Computed values

Q: What does DFT-PBE give for a neutral I vacancy in MgScSe2I (I-4m2) (25-atom cell, from the pure elements) (remark: doubtful: it includes the strain energy of another functional's geometry)?
A: The formation energy is 2.7 eV.

Task: estimate the DFT-PBE result for a neutral Ag vacancy in CaAg2P2 (I4/mmm) (25-atom cell, from the pure elements).
Answer: formation energy -0.3 eV

Task: estimate the vdW-DF-cx result for a neutral Cd vacancy defect in CdCl2-type CdBr2 (36-site supercell, μ_Br at the Br-rich limit) (remark: doubtful: it includes the strain energy of another functional's geometry).
Answer: formation energy 1.1 eV

Q: What does MACE-MPA-0 (machine-learned potential) give for a neutral Se vacancy defect (site 1 of 2) in trigonal Mo2SSeTe2 (#156) (36-atom cell, μ_i = μ_i(pure element)) (remark: doubtful: it includes the strain energy of another functional's geometry)?
A: The formation energy is 2.4 eV.